Relaxed structures from a DFT study of these cases:
- W on Ga's site with added H near the interface of amorphous Al2O3 on β-Ga2O3(-201)
- W on Ga's site near the interface of amorphous Al2O3 on β-Ga2O3(-201)

They can include metastable forms and reference structures, such as a clean host or a free molecule. Learned potentials proposed many of the starting structures, and made any amorphous part.

A periodic cell (Al48Ga59HO162W, charge +3, net moment 1 μB), relaxed in r2SCAN:
271
Lattice="10.5862 0 0 0.3246 10.5813 0 0 0 25.3893" pbc="T T T"
Ga 5.992 8.671 0.111
Ga 3.698 6.655 0.18
Ga 9.898 2.282 0.305
Ga 7.849 0.138 0.391
Ga 1.698 4.263 0.37
O 3.377 4.86 0.85
O 5.452 6.945 0.82
O 0.997 2.716 1.099
O 0.397 5.525 1.081
O 7.606 9.09 1.068
O 4.786 9.915 1.119
O 9.612 0.483 1.177
O 3.9 1.896 1.22
O 6.225 4.008 1.153
O 8.39 6.133 1.163
O 6.677 1.405 1.287
O 2.639 7.665 1.3
O 10.5 8.497 1.315
O 1.868 10.433 1.302
O 8.854 3.374 1.442
Ga 4.372 3.745 2.042
Ga 6.476 5.873 2.006
Ga 3.237 9.258 2.117
Ga 2.098 1.595 2.154
Ga 1.039 7.17 2.19
Ga 8.704 8.022 2.168
Ga 5.128 0.754 2.353
Ga 7.302 2.876 2.452
Ga 9.393 4.943 2.455
Ga 10.857 10.127 2.586
O 3.339 0.361 3.249
O 2.821 3.151 3.209
O 4.955 5.286 3.155
O 7.14 7.346 3.18
O 5.524 2.507 3.31
O 7.673 4.63 3.347
O 9.902 6.71 3.254
O 2.071 6.049 3.447
O 1.517 8.848 3.39
O 0.675 1.07 3.517
O 4.254 8.227 3.518
O 9.308 9.433 3.486
O 8.331 1.765 3.638
O 10.519 3.943 3.609
O 6.455 10.26 3.563
Ga 1.674 4.348 3.937
Ga 3.799 6.493 3.924
Ga 6.002 8.522 4.001
Ga 7.822 0.081 4.148
Ga 10.025 2.256 4.13
Ga 3.204 0.583 5.023
Ga 5.434 2.613 5.132
Ga 9.726 6.882 5.101
Ga 7.546 4.783 5.171
Ga 1.24 8.966 5.162
O 4.839 0.988 5.742
O 9.252 5.211 5.725
O 0.833 7.283 5.724
O 7.068 3.105 5.769
O 1.603 4.435 5.896
O 3.667 6.603 5.89
O 8.602 8.06 5.95
O 5.832 8.704 5.914
O 2.912 9.579 5.908
O 7.67 0.263 6.003
O 2.071 1.707 6.001
O 9.885 2.42 6.01
O 4.276 3.805 6.003
O 6.421 5.976 5.958
O 10.751 10.182 6.002
H 2.549 9.983 6.791
Ga 1.905 6.309 6.945
Ga 6.256 10.46 6.945
Ga 0.374 1.13 7.046
Ga 8.067 2.017 7.011
W 2.688 3.255 6.992
Ga 10.17 4.16 7.011
Ga 4.928 5.422 7
Ga 7.093 7.482 6.991
Ga 4.181 8.276 6.965
Ga 9.201 9.569 7.024
O 0.38 5.633 7.95
O 2.557 7.798 7.947
O 4.706 9.886 7.946
O 9.29 0.775 8.026
O 6.505 1.428 7.987
O 0.933 2.862 7.999
O 8.706 3.543 8.042
O 3.141 5.011 7.992
O 5.315 7.106 8.021
O 7.454 9.22 7.999
O 1.965 10.56 8.07
O 3.708 2.194 8.217
O 5.908 4.295 8.222
O 8.13 6.388 8.204
O 10.303 8.488 8.198
Ga 9.809 6.823 8.819
Ga 1.383 8.924 8.827
Ga 3.286 0.425 8.861
Ga 5.477 2.634 8.869
Ga 7.581 4.763 8.856
Ga 9.169 0.928 9.912
Ga 0.77 3.057 9.931
Ga 2.971 5.178 9.927
Ga 5.17 7.272 9.915
Ga 7.331 9.381 9.886
O 0.334 1.323 10.319
O 2.504 3.462 10.351
O 4.679 5.584 10.421
O 6.879 7.684 10.409
O 9.041 9.803 10.387
O 5.824 0.022 10.585
O 3.105 0.66 10.642
O 7.997 2.144 10.61
O 10.184 4.275 10.596
O 1.798 6.389 10.619
O 3.982 8.486 10.592
O 1.255 9.123 10.639
O 5.268 2.777 10.676
O 7.453 4.908 10.694
O 9.67 7.005 10.66
Ga 1.33 0.3 11.667
Ga 6.465 1.54 11.691
Ga 3.519 2.438 11.706
Ga 8.643 3.682 11.689
Ga 0.239 5.799 11.712
Ga 7.877 6.65 11.741
Ga 2.44 7.901 11.692
Ga 10.065 8.752 11.686
Ga 4.636 10.002 11.68
Ga 5.69 4.553 11.757
O 1.948 1.852 12.603
O 10.679 10.315 12.606
O 4.713 1.181 12.721
O 6.913 3.305 12.744
O 4.101 3.989 12.655
O 6.305 6.095 12.703
O 8.519 8.191 12.662
O 2.866 9.634 12.673
O 7.524 0.438 12.807
O 9.724 2.573 12.777
O 1.308 4.685 12.8
O 9.111 5.426 12.766
O 0.685 7.557 12.78
O 5.694 8.905 12.811
O 3.466 6.853 12.916
Ga 9.203 0.92 13.375
Ga 0.8 3.034 13.415
Ga 7.363 9.359 13.447
Ga 2.947 5.179 13.483
Ga 5.146 7.29 13.501
Al 4.661 1.212 14.549
Al 2.784 9.746 14.463
Al 6.88 3.391 14.566
Al 9.127 5.511 14.613
Al 0.557 7.656 14.625
O 4.452 10.146 14.923
O 6.295 1.759 14.979
O 8.551 3.879 15.044
O 1.286 0.278 15.122
O 0.187 5.977 15.091
O 9.075 0.996 15.19
O 0.729 2.946 15.223
O 5.655 4.548 15.201
O 2.164 8.244 15.162
O 3.512 2.324 15.342
O 2.87 5.065 15.272
O 7.994 6.694 15.301
O 5.314 7.384 15.326
O 7.254 9.502 15.266
O 9.972 8.772 15.391
Al 6.424 6.087 15.94
Al 1.843 1.735 16.018
Al 7.287 0.696 16.136
Al 4.056 3.905 16.106
Al 9.626 2.752 16.224
Al 5.549 9.064 16.185
Al 10.484 10.368 16.186
Al 8.45 8.305 16.438
Al 1.347 5.161 16.459
O 5.625 0.151 17.046
O 7.952 2.29 17.034
Al 2.336 8.318 16.985
O 0.102 1.394 17.118
O 10.458 4.192 17.182
O 8.71 10.219 17.242
O 1.485 6.791 17.332
O 6.737 8.084 17.337
O 3.943 9.065 17.261
O 2.639 4.172 17.427
O 6.936 5.244 17.389
O 1.033 9.478 17.439
O 2.599 1.052 17.543
O 5.088 3.517 17.656
O 9.3 7.192 17.695
Al 4.084 0.158 17.924
Al 6.967 3.406 18.095
Al 1.073 0.442 18.284
Al 8.215 5.931 18.364
Al 3.807 4.113 18.72
Al 0.314 7.409 18.684
Al 7.782 0.519 18.842
Al 10.207 4.091 18.919
O 8.456 4.242 18.993
Al 6.62 8.254 19.117
O 6.622 1.901 19.157
O 10.692 5.737 19.547
O 2.103 7.901 19.603
O 4.367 0.437 19.671
O 4.175 5.557 19.657
O 7.48 6.791 19.718
O 4.921 8.328 19.721
O 7.535 9.616 19.719
O 0.461 2.854 19.844
O 1.164 0.162 19.949
O 9.136 0.671 19.903
O 10.3 8.573 19.919
O 3.494 2.93 19.994
Al 3.601 7.167 20.112
Al 5.214 2.055 20.271
Al 1.941 3.052 20.796
Al 1.235 9.096 20.831
Al 4.408 9.702 20.792
Al 10.532 1.262 20.89
Al 9.059 9.582 20.859
O 5.823 3.713 20.956
Al 5.037 5.293 21.322
Al 0.334 5.811 21.29
Al 7.992 6.477 21.386
O 1.669 4.644 21.651
O 9.255 5.23 21.846
O 4.08 6.847 21.806
O 2.908 9.411 21.761
O 1.576 1.809 21.935
O 8.651 8.014 21.916
O 10.605 10.226 21.927
O 5.409 1.47 21.977
O 0.92 7.306 21.996
O 6.413 6.231 22.074
O 5.518 9.311 22.109
O 9.504 2.2 22.24
O 8.146 10.516 22.338
Al 6.159 0.058 22.74
Al 5.624 3.139 22.735
O 4.309 4.407 22.764
Al 5.485 7.622 22.815
Al 8.909 3.732 22.882
Al 2.662 4.752 23.133
Al 9.269 0.635 23.189
O 7.211 3.71 23.479
Al 3.114 9.387 23.538
Al 1.75 1.705 23.646
Al 0.982 7.357 23.721
Al 8.629 8.297 23.651
O 6.925 7.955 23.999
O 3.06 0.513 24.093
O 2.084 3.39 24.129
O 2.177 6.09 24.236
O 9.87 7.046 24.243
O 4.267 8.122 24.204
O 1.54 8.933 24.27
O 0.252 1.03 24.361
O 5.284 2.432 24.4
O 9.764 4.125 24.43
O 9.415 9.729 24.416
O 6.208 10.499 24.512
O 8.264 1.684 24.691
Al 4.495 0.989 25.092
Al 6.838 2.895 25.102
Al 9.58 5.662 25.281
Al 0.473 9.949 25.379

A periodic cell (Al48Ga59HO162W, charge +3, net moment 1 μB), relaxed in r2SCAN:
271
Lattice="10.5862 0 0 0.3246 10.5813 0 0 0 25.3893" pbc="T T T"
Al 0.47 9.952 0.001
Ga 5.983 8.676 0.113
Ga 3.688 6.667 0.18
Ga 9.898 2.28 0.313
Ga 1.683 4.274 0.342
Ga 7.849 0.141 0.398
O 3.363 4.87 0.838
O 5.446 6.944 0.811
O 0.994 2.73 1.102
O 0.389 5.532 1.076
O 7.592 9.1 1.076
O 4.78 9.916 1.129
O 9.612 0.491 1.187
O 3.903 1.896 1.212
O 6.207 4.008 1.156
O 8.379 6.14 1.151
O 6.674 1.399 1.302
O 2.625 7.69 1.277
O 10.487 8.511 1.306
O 1.868 10.444 1.312
O 8.817 3.381 1.41
Ga 4.37 3.747 2.009
Ga 6.453 5.882 2.012
Ga 3.232 9.261 2.137
Ga 2.101 1.589 2.154
Ga 1.031 7.206 2.18
Ga 8.695 8.03 2.166
Ga 5.112 0.751 2.36
Ga 9.356 4.956 2.432
Ga 7.292 2.87 2.454
Ga 10.853 10.134 2.61
O 2.824 3.162 3.162
O 4.939 5.276 3.157
O 9.893 6.715 3.243
O 7.137 7.348 3.178
O 3.348 0.384 3.279
O 5.519 2.498 3.322
O 7.652 4.63 3.34
O 2.064 6.08 3.413
O 1.5 8.852 3.391
O 0.672 1.089 3.521
O 4.281 8.191 3.469
O 9.283 9.442 3.472
O 10.477 3.946 3.575
O 6.421 10.286 3.614
O 8.329 1.777 3.65
Ga 1.636 4.368 3.743
Ga 3.791 6.487 3.939
Ga 6.002 8.524 4.005
Ga 7.812 0.089 4.143
Ga 10.023 2.26 4.151
Ga 3.201 0.47 5.084
Ga 5.43 2.634 5.128
Ga 9.746 6.896 5.09
Ga 7.538 4.784 5.163
Ga 1.369 8.973 5.209
O 1.575 4.429 5.738
O 9.246 5.217 5.708
O 0.85 7.288 5.718
O 7.07 3.103 5.779
O 3.05 9.441 5.781
O 4.796 1.054 5.894
O 6.409 5.971 5.949
O 3.637 6.573 5.9
O 8.611 8.051 5.949
O 5.867 8.713 5.916
O 7.686 0.256 6.003
O 2.087 1.69 6.018
O 9.905 2.428 6.033
O 4.26 3.803 6.008
O 10.784 10.165 5.992
W 2.546 3.382 6.847
Ga 4.129 8.357 6.935
Ga 8.092 1.995 7.007
Ga 10.095 4.171 7.026
Ga 4.911 5.435 6.998
Ga 1.898 6.394 6.987
Ga 7.086 7.477 6.979
Ga 9.239 9.553 7.004
Ga 6.317 10.406 6.982
Ga 0.439 1.074 7.051
H 4.264 1.622 7.179
O 0.374 5.627 7.914
O 9.316 0.77 8.02
O 6.554 1.407 8.007
O 3.85 2.05 8.041
O 0.976 2.884 8.001
O 3.104 4.977 7.985
O 5.29 7.119 7.992
O 2.566 7.81 8.007
O 7.491 9.2 8.011
O 4.75 9.871 7.986
O 8.684 3.534 8.066
O 1.572 0.049 8.22
O 5.895 4.291 8.221
O 8.133 6.376 8.19
O 10.311 8.473 8.192
Ga 9.805 6.82 8.819
Ga 1.373 8.963 8.824
Ga 3.256 0.356 8.874
Ga 5.537 2.621 8.894
Ga 7.559 4.774 8.861
Ga 9.174 0.928 9.902
Ga 0.791 3.05 9.938
Ga 2.981 5.158 9.937
Ga 5.161 7.283 9.882
Ga 7.346 9.373 9.899
O 2.555 3.413 10.289
O 0.315 1.345 10.37
O 4.688 5.588 10.405
O 6.874 7.673 10.399
O 9.056 9.802 10.391
O 5.844 0.016 10.601
O 7.999 2.142 10.61
O 10.2 4.271 10.591
O 1.805 6.366 10.623
O 3.986 8.49 10.594
O 3.126 0.662 10.651
O 5.277 2.772 10.68
O 7.456 4.904 10.697
O 9.671 6.996 10.656
O 1.252 9.11 10.654
Ga 1.335 0.294 11.673
Ga 6.478 1.535 11.705
Ga 3.53 2.423 11.707
Ga 8.653 3.675 11.686
Ga 0.242 5.796 11.715
Ga 7.877 6.647 11.739
Ga 2.445 7.896 11.686
Ga 10.077 8.751 11.69
Ga 4.647 9.999 11.686
Ga 5.694 4.556 11.757
O 1.956 1.851 12.605
O 4.098 3.993 12.636
O 10.691 10.305 12.626
O 4.725 1.181 12.73
O 6.916 3.302 12.745
O 6.308 6.092 12.706
O 8.522 8.188 12.654
O 2.875 9.631 12.676
O 7.535 0.434 12.817
O 9.724 2.576 12.791
O 1.318 4.672 12.789
O 9.114 5.421 12.764
O 0.687 7.543 12.782
O 5.702 8.902 12.815
O 3.47 6.85 12.913
Ga 9.214 0.916 13.381
Ga 0.806 3.029 13.419
Ga 2.95 5.177 13.481
Ga 5.148 7.288 13.501
Ga 7.372 9.354 13.451
Al 2.789 9.743 14.464
Al 4.668 1.208 14.557
Al 6.885 3.388 14.566
Al 9.13 5.507 14.612
Al 0.561 7.651 14.626
O 4.457 10.142 14.926
O 6.302 1.758 14.983
O 8.553 3.877 15.049
O 1.293 0.276 15.125
O 0.192 5.971 15.089
O 9.081 0.995 15.195
O 0.735 2.944 15.227
O 5.658 4.545 15.199
O 2.168 8.241 15.162
O 3.518 2.321 15.345
O 2.873 5.061 15.27
O 7.998 6.692 15.298
O 5.317 7.381 15.327
O 7.26 9.499 15.269
O 9.976 8.769 15.392
Al 6.428 6.084 15.938
Al 1.848 1.732 16.022
Al 7.294 0.693 16.139
Al 4.06 3.904 16.106
Al 9.63 2.748 16.228
Al 5.553 9.061 16.186
Al 10.489 10.365 16.189
Al 8.453 8.304 16.439
Al 1.349 5.157 16.458
O 5.63 0.149 17.048
O 7.958 2.285 17.041
Al 2.34 8.315 16.986
O 0.108 1.391 17.121
O 10.461 4.189 17.183
O 8.715 10.216 17.244
O 1.487 6.788 17.33
O 6.739 8.082 17.338
O 3.947 9.063 17.262
O 2.643 4.171 17.427
O 6.94 5.243 17.387
O 1.037 9.474 17.44
O 2.604 1.049 17.547
O 5.092 3.516 17.656
O 9.303 7.191 17.693
Al 4.089 0.155 17.927
Al 6.971 3.405 18.097
Al 1.077 0.439 18.286
Al 8.217 5.931 18.364
Al 3.811 4.113 18.721
Al 0.316 7.41 18.682
Al 7.784 0.521 18.842
Al 10.208 4.092 18.919
O 8.457 4.242 18.995
Al 6.622 8.254 19.118
O 6.623 1.901 19.16
O 10.694 5.738 19.544
O 2.105 7.9 19.602
O 4.369 0.437 19.674
O 4.18 5.558 19.656
O 7.481 6.791 19.718
O 4.923 8.329 19.722
O 7.536 9.617 19.718
O 0.462 2.854 19.844
O 9.137 0.671 19.905
O 10.301 8.573 19.918
O 1.165 0.16 19.951
O 3.497 2.931 19.995
Al 3.603 7.166 20.112
Al 5.216 2.056 20.274
Al 1.942 3.052 20.795
Al 1.235 9.093 20.833
Al 4.408 9.702 20.793
Al 10.533 1.261 20.892
Al 9.06 9.584 20.859
O 5.828 3.715 20.958
Al 5.042 5.295 21.322
Al 0.337 5.815 21.286
Al 7.994 6.48 21.386
O 1.672 4.647 21.644
O 9.259 5.234 21.842
O 4.08 6.846 21.806
O 2.908 9.411 21.762
O 1.574 1.808 21.933
O 8.65 8.018 21.915
O 10.604 10.227 21.929
O 5.412 1.473 21.981
O 0.921 7.312 21.991
O 6.414 6.235 22.075
O 5.519 9.312 22.109
O 9.504 2.201 22.241
O 8.145 10.514 22.343
Al 6.158 0.059 22.742
Al 5.631 3.143 22.738
O 4.314 4.41 22.765
Al 5.485 7.625 22.816
Al 8.916 3.737 22.88
Al 2.666 4.758 23.125
Al 9.268 0.638 23.194
O 7.219 3.719 23.481
Al 3.111 9.392 23.541
Al 1.749 1.706 23.644
Al 8.624 8.309 23.648
Al 0.978 7.366 23.717
O 6.923 7.961 24.001
O 3.062 0.518 24.092
O 2.087 3.392 24.117
O 2.166 6.091 24.228
O 9.866 7.057 24.237
O 4.264 8.126 24.202
O 1.535 8.941 24.269
O 0.252 1.034 24.366
O 5.297 2.436 24.403
O 9.776 4.135 24.422
O 9.411 9.736 24.423
O 6.202 10.5 24.514
O 8.263 1.683 24.691
Al 4.498 0.995 25.089
Al 6.851 2.906 25.105
Al 9.577 5.671 25.271

A periodic cell (Al48Ga59HO162W, charge +2, net moment 2 μB), relaxed in r2SCAN:
271
Lattice="10.5862 0 0 0.3246 10.5813 0 0 0 25.3893" pbc="T T T"
Ga 5.981 8.675 0.112
Ga 3.687 6.657 0.188
Ga 9.884 2.276 0.313
Ga 7.834 0.141 0.394
Ga 1.69 4.255 0.392
O 3.371 4.861 0.84
O 5.444 6.947 0.809
O 0.984 2.704 1.089
O 0.393 5.526 1.073
O 7.601 9.087 1.056
O 4.774 9.934 1.111
O 9.598 0.479 1.169
O 3.884 1.904 1.229
O 6.208 4.014 1.157
O 8.384 6.134 1.16
O 6.66 1.417 1.277
O 2.627 7.677 1.291
O 10.493 8.496 1.31
O 1.857 10.434 1.298
O 8.826 3.38 1.421
Ga 6.462 5.875 2.009
Ga 4.348 3.755 2.062
Ga 3.225 9.268 2.124
Ga 2.08 1.603 2.178
Ga 1.036 7.17 2.199
Ga 8.694 8.021 2.17
Ga 5.104 0.769 2.375
Ga 7.284 2.883 2.461
Ga 9.381 4.943 2.458
Ga 10.843 10.123 2.587
O 4.943 5.299 3.145
O 2.79 3.176 3.202
O 7.127 7.351 3.168
O 3.324 0.367 3.265
O 5.51 2.514 3.319
O 7.663 4.632 3.35
O 9.893 6.712 3.251
O 2.067 6.046 3.436
O 1.509 8.847 3.388
O 0.646 1.071 3.49
O 4.252 8.23 3.494
O 9.289 9.435 3.472
O 6.452 10.259 3.543
O 8.324 1.764 3.62
O 10.511 3.936 3.584
Ga 3.789 6.501 3.933
Ga 1.654 4.359 4.002
Ga 5.993 8.527 4.004
Ga 10.015 2.259 4.134
Ga 7.811 0.086 4.15
Ga 3.179 0.599 5.052
Ga 9.726 6.88 5.106
Ga 5.415 2.623 5.152
Ga 7.546 4.775 5.182
Ga 1.249 8.958 5.169
O 4.844 0.978 5.731
O 9.249 5.212 5.722
O 0.826 7.287 5.728
O 7.066 3.096 5.764
O 1.532 4.512 5.909
O 3.682 6.625 5.871
O 8.601 8.06 5.946
O 5.84 8.702 5.905
O 2.921 9.555 5.911
O 7.669 0.26 5.999
O 2.004 1.662 5.963
O 9.864 2.417 5.999
O 4.273 3.835 5.985
O 6.422 5.972 5.959
O 10.744 10.172 5.984
H 2.554 9.964 6.791
Ga 1.897 6.281 6.943
Ga 0.412 1.132 7.001
Ga 8.083 2.021 7.011
W 2.697 3.273 7.018
Ga 10.211 4.165 6.993
Ga 4.918 5.417 7
Ga 7.09 7.482 6.984
Ga 4.177 8.264 6.962
Ga 9.207 9.574 7.017
Ga 6.254 10.466 6.952
O 2.548 7.792 7.942
O 9.313 0.773 8.013
O 6.534 1.424 7.996
O 0.92 2.866 7.998
O 8.721 3.554 8.03
O 3.155 5.089 7.999
O 0.364 5.64 7.983
O 5.325 7.104 8.018
O 7.462 9.221 7.997
O 4.723 9.848 7.955
O 1.964 10.543 8.075
O 3.757 2.116 8.239
O 5.906 4.288 8.227
O 8.114 6.395 8.213
O 10.29 8.496 8.208
Ga 3.295 0.415 8.841
Ga 7.582 4.754 8.843
Ga 9.795 6.827 8.818
Ga 1.381 8.916 8.819
Ga 5.456 2.619 8.855
Ga 9.188 0.924 9.89
Ga 0.784 3.057 9.906
Ga 2.989 5.186 9.902
Ga 5.184 7.268 9.904
Ga 7.343 9.38 9.875
O 0.343 1.328 10.331
O 2.514 3.472 10.353
O 4.69 5.589 10.44
O 6.885 7.69 10.421
O 9.047 9.808 10.396
O 5.839 0.015 10.591
O 3.111 0.641 10.641
O 8.022 2.134 10.618
O 10.204 4.263 10.613
O 1.814 6.378 10.638
O 3.996 8.472 10.602
O 1.26 9.113 10.64
O 5.29 2.777 10.682
O 7.468 4.903 10.69
O 9.674 7.002 10.666
Ga 1.346 0.295 11.655
Ga 6.479 1.536 11.678
Ga 3.531 2.433 11.686
Ga 8.659 3.674 11.681
Ga 5.702 4.544 11.747
Ga 0.254 5.79 11.705
Ga 7.891 6.644 11.736
Ga 2.452 7.893 11.689
Ga 10.077 8.749 11.682
Ga 4.643 9.997 11.669
O 1.967 1.844 12.608
O 10.695 10.31 12.612
O 4.723 1.175 12.719
O 6.929 3.301 12.745
O 4.117 3.978 12.663
O 6.322 6.086 12.711
O 8.53 8.187 12.669
O 2.873 9.625 12.676
O 7.528 0.441 12.818
O 9.729 2.576 12.796
O 1.313 4.685 12.819
O 9.122 5.423 12.771
O 0.691 7.552 12.784
O 5.696 8.908 12.82
O 3.472 6.852 12.931
Ga 9.214 0.916 13.368
Ga 0.815 3.026 13.409
Ga 7.371 9.357 13.439
Ga 2.962 5.17 13.477
Ga 5.158 7.284 13.491
Al 4.666 1.212 14.538
Al 2.791 9.741 14.458
Al 6.887 3.387 14.558
Al 9.136 5.506 14.61
Al 0.563 7.652 14.618
O 4.455 10.149 14.931
O 6.298 1.759 14.986
O 1.294 0.27 15.129
O 8.553 3.877 15.058
O 0.192 5.976 15.101
O 9.081 0.993 15.189
O 0.737 2.939 15.223
O 5.663 4.542 15.204
O 2.168 8.242 15.164
O 3.52 2.32 15.346
O 2.879 5.062 15.273
O 8.004 6.689 15.307
O 5.324 7.381 15.323
O 7.261 9.5 15.264
O 9.98 8.768 15.394
Al 6.43 6.082 15.934
Al 1.851 1.73 16.017
Al 7.297 0.689 16.129
Al 4.062 3.903 16.104
Al 9.634 2.747 16.222
Al 5.557 9.062 16.18
Al 10.492 10.364 16.183
Al 8.456 8.302 16.434
Al 1.354 5.16 16.454
O 7.962 2.277 17.047
Al 2.341 8.315 16.981
O 5.636 0.144 17.054
O 0.107 1.389 17.12
O 10.466 4.187 17.184
O 8.718 10.213 17.24
O 1.494 6.788 17.338
O 6.743 8.083 17.337
O 3.948 9.06 17.261
O 2.642 4.169 17.428
O 6.936 5.245 17.391
O 1.038 9.473 17.444
O 2.604 1.048 17.546
O 5.091 3.516 17.659
O 9.306 7.192 17.697
Al 4.09 0.153 17.922
Al 6.971 3.405 18.095
Al 1.077 0.439 18.285
Al 8.215 5.934 18.364
Al 3.808 4.112 18.721
Al 0.319 7.413 18.686
Al 7.785 0.526 18.832
Al 10.21 4.095 18.918
O 8.459 4.245 18.992
Al 6.622 8.259 19.115
O 6.622 1.905 19.163
O 10.696 5.739 19.55
O 2.103 7.903 19.61
O 4.367 0.439 19.67
O 4.174 5.557 19.658
O 7.48 6.795 19.718
O 4.922 8.331 19.718
O 7.537 9.622 19.713
O 0.462 2.859 19.849
O 9.138 0.677 19.896
O 10.299 8.576 19.919
O 1.165 0.166 19.952
O 3.492 2.932 19.998
Al 3.603 7.169 20.112
Al 5.213 2.058 20.275
Al 1.94 3.056 20.804
Al 1.232 9.098 20.836
Al 4.408 9.705 20.793
Al 10.528 1.266 20.893
Al 9.056 9.59 20.859
O 5.819 3.714 20.963
Al 5.033 5.294 21.328
Al 0.33 5.813 21.294
Al 7.988 6.483 21.387
O 1.666 4.648 21.657
O 9.248 5.232 21.843
O 4.08 6.851 21.804
O 2.908 9.416 21.763
O 1.572 1.813 21.942
O 8.646 8.02 21.917
O 10.601 10.231 21.923
O 5.401 1.472 21.979
O 0.912 7.311 21.996
O 6.409 6.233 22.074
O 5.524 9.312 22.102
O 9.497 2.204 22.237
O 8.141 10.528 22.328
Al 6.156 0.061 22.742
Al 5.615 3.137 22.747
O 4.3 4.408 22.766
Al 5.482 7.628 22.817
Al 8.898 3.733 22.886
Al 2.655 4.754 23.145
Al 9.262 0.639 23.194
O 7.201 3.71 23.486
Al 3.107 9.395 23.544
Al 1.743 1.71 23.657
Al 0.978 7.361 23.723
Al 8.624 8.293 23.656
O 6.919 7.955 23.996
O 3.056 0.518 24.097
O 2.073 3.396 24.136
O 2.18 6.105 24.227
O 9.864 7.043 24.24
O 4.265 8.134 24.199
O 1.532 8.939 24.264
O 0.242 1.029 24.357
O 5.276 2.426 24.405
O 9.758 4.13 24.421
O 9.409 9.728 24.407
O 6.204 10.498 24.509
O 8.256 1.679 24.682
Al 4.49 0.982 25.113
Al 6.827 2.892 25.12
Al 9.576 5.659 25.283
Al 0.465 9.947 25.384
